Calculated properties

MnMoWV (P4₂/mmc); MACE-MPA-0 (machine-learned potential); bulk elastic modulus: 269 GPa
W₃Ti₂Ta₃ (Immm), +0.8% uniaxial strain along [001]; r2SCAN meta-GGA; mean density of states in a window of roughly ±0.2 eV centred on EF: 0.978 states/eV per atom; strain-induced change in total energy: 0.645 meV atom⁻¹; uniaxial normal stress (compression negative): 1.532 GPa